Task: estimate the r2SCAN meta-GGA result for niobium antimonide (NbSb₂) (C2/m, monoclinic).
Answer: rms displacement of Nb along the a axis at 298 K 0.059 Å, √⟨u_b²⟩ of Nb at 298 K 0.063 Å, root-mean-square displacement of niobium along the c axis at 298 K 0.059 Å, rms displacement of Sb along the a axis at 298 K 0.066 Å, √⟨u_b²⟩ of Sb at 298 K 0.073 Å and root-mean-square displacement of antimony along the c axis at 298 K 0.068 Å

Task: estimate the HSE06 hybrid DFT result for conduction electrons in TbSF (P4/nmm, tetragonal).
Answer: thermopower S with 1e+18 carriers/cm³ at 300 K -379 μV/K, thermopower S with 1e+19 carriers/cm³ at 300 K -191 μV/K and thermopower S with 1e+20 carriers/cm³ at 300 K -57 μV/K

Task: estimate the HSE06 with spin–orbit coupling result for conduction electrons in ordered Hg₀.₅Zn₀.₅Te (Pmn2₁, orthorhombic).
Answer: thermopower S with 1e+18 carriers/cm³ at 600 K -244 μV/K and thermopower S with 1e+19 carriers/cm³ at 600 K -96 μV/K

Task: estimate the r2SCAN meta-GGA result for C14 Laves phase KAu₂ (P6₃/mmc, hexagonal).
Answer: root-mean-square displacement of potassium along the c axis at 298 K 0.124 Å, r.m.s. amplitude of thermal vibration of K transverse to the c-axis at T = 298 K 0.121 Å, root-mean-square displacement of gold along the c axis at 298 K 0.114 Å and r.m.s. amplitude of thermal vibration of Au transverse to the c-axis at T = 298 K 0.107 Å

Q: What does HSE06 with spin–orbit coupling give for Ag₃PO₄ (I4̄2m, tetragonal)?
A: The S_undoped(900 K) is -584 μV/K.

Q: What does r2SCAN meta-GGA give for Ca3AlN3 (P21/c) (at 300 K)?
A: The phonon thermal conductivity (κ_ph) is 3.3 W/m·K, the κ_L (isotopically pure) is 3.3 W/m·K, the lattice contribution to the thermal conductivity with 100 nm grains is 2.7 W/m·K, the lattice heat diffusivity is 1.5 mm²/s, the volumetric heat capacity at constant volume is 2.24 MJ/(m³ K) and the anharmonic linewidth/frequency (heat-capacity-weighted, %) is 2.5.

Q: What does r2SCAN meta-GGA give for Cu₂VO₃(AsO₄) (Cm, monoclinic)?
A: The magnetization M is 0.0 μB/atom.

Q: What does r2SCAN meta-GGA give for RbLi₂Ga₂(BO₃)₃ (P2/c, monoclinic)?
A: The rms displacement of Rb along the a axis at 298 K is 0.155 Å, the √⟨u_b²⟩ of Rb at 298 K is 0.141 Å, the root-mean-square displacement of rubidium along the c axis at 298 K is 0.119 Å, the rms displacement of Li along the a axis at 298 K is 0.119 Å, the √⟨u_b²⟩ of Li at 298 K is 0.100 Å and the root-mean-square displacement of lithium along the c axis at 298 K is 0.112 Å.